DFT results

Rh2PdSn4 (No. 166)
functional: r2SCAN meta-GGA
product of resistivity and electron mean free path along the least favourable axis: 29.8 ×10⁻¹⁶ Ω m²

TiNiGe (No. 62)
functional: r2SCAN meta-GGA
product of resistivity and electron mean free path along the least favourable axis: 196 ×10⁻¹⁶ Ω m²

USbAs (No. 129)
functional: r2SCAN meta-GGA
product of resistivity and electron mean free path along the least favourable axis: 268 ×10⁻¹⁶ Ω m²

Ba5Mg4Ag (No. 123)
functional: r2SCAN meta-GGA
product of resistivity and electron mean free path along the least favourable axis: 29.3 ×10⁻¹⁶ Ω m²